DFT results

- (010)-oriented MnSbTi surface (#62), 7.6 Å thick film: r²SCAN (remark: doubtful) net magnetic moment 0.67 μB per atom
- (110)-oriented AgRuScZr surface (#99), 4.5 Å thick film: r2SCAN+D3(BJ) density of states within about 0.2 eV of the Fermi level 0.665 states/eV per atom
- Al₃Mo₄ (#139), Fe_Mo (next to 6 Al and 8 Mo), 1/20 substitution: SG4 density of states within about 0.4 eV of the Fermi level 0.570 states/eV per atom
- Mn₂Si₂Y (#139): r²SCAN net magnetic moment 0.81 μB per atom
- HMnCl3 (P-1), neutral Cl vacancy (site 2 of 3), 30-atom cell: HISS (remark: not the ground state; doubtful) calculated widest gap near the Fermi level 2.535 eV
- GaMn (#166): r²SCAN formation energy -0.15 eV per atom
- ordered Cd₀.₃₇₅Hg₀.₆₂₅Se (#6): LDA calculated gap between filled and empty levels 0.000 eV
- Ru₆TaTi (#123), neutral Ta_Ru (next to 8 Ru and 4 Ti), 32 atoms per supercell: SG4 density of states within about 0.4 eV of the Fermi level 1.084 states/eV per atom
- Bi₃Mg₄ (#220), neutral V_Mg, 28 atoms per supercell: GGA-PBEsol density of states within about 0.4 eV of the Fermi level 0.564 states/eV per atom
- (0001)-oriented AgSSeY surface (#166), 10.9 Å thick film: r²SCAN electron affinity 4.38 eV
- AgISe₃ (#53), S_Se (3-fold site), 1/24 substitution: GGA-PBEsol substitution energy 0.04 eV
- (112̄0)-oriented ordered Cd₀.₂₅Zn₀.₇₅S surface (#160), 3.9 Å thick film: GGA-PBEsol ionization potential 6.15 eV
- S₃Se₂TeZn₆ (#156), Cu_Zn (site 4 of 6), 1/18 substitution: DD-r2SCANH (remark: doubtful) net spin moment of the cell 0.000 μB, largest spin moment on one atom 0.156 μB
- C₅Ta₄V (#139), N_C (next to 6 Ta), 1/25 substitution: HSE06 (remark: doubtful: the cells may differ in a second way, such as a distortion that only some of them made, so their differences needn't come from the stated change) density of states within about 0.4 eV of the Fermi level 0.316 states/eV per atom
- Fe3Co4, (001) film, about 10 Å thick ({100} on the underlying cubic axes), with Mn for the outermost Co: GGA-PBEsol mean distance to the nearest neighbour 2.449 Å, height between the outermost atoms 8.740 Å, distance from a replaced site to the nearest atom of the rest of the film 2.520 Å
- AgCu (#129): HSE06 density of states within about 0.2 eV of the Fermi level 0.231 states/eV per atom
- (0001)-oriented Ba₃N₃Ru surface (#176), 8.2 Å thick film: HSE06 density of states within about 0.2 eV of the Fermi level 1.012 states/eV per atom
- N₄Nb₃Zr (#187), P_N (next to 6 Nb), 1/16 substitution: LDA (remark: doubtful: it includes the strain energy of another functional's geometry) substitution energy 3.63 eV
- C₂SbSc₃ (#194), neutral Sb_Sc (3-fold site), 36-atom supercell, elemental reference states: HSE06 (remark: doubtful: it includes the strain energy of another functional's geometry) formation energy 2.18 eV
- CMo₂ (#162), Au_Mo, 5.56% Au doping: BEEF-vdW density of states within about 0.4 eV of the Fermi level 0.616 states/eV per atom
- (001)-oriented Cd₂CuO₈P₂ surface (#2), 6.5 Å thick film: HISS net magnetic moment 0.08 μB per atom
- BPt₂ (#194), Ru_Pt, 1/16 substitution: HSE06 density of states within about 0.4 eV of the Fermi level 0.370 states/eV per atom
- Sn5BiSb4 (I4/mmm): HSE06 (remark: doubtful: it includes the strain energy of another functional's geometry) formation energy 0.06 eV per atom
- Ba2LaTaO6 (R-3), Hf substituting for La, 1 in 4: r²SCAN lattice constant a 6.064 Å, lattice constant c 14.74 Å, mean distance from the doped site to its 6 nearest neighbours 2.159 Å, change in volume per atom -3.406 %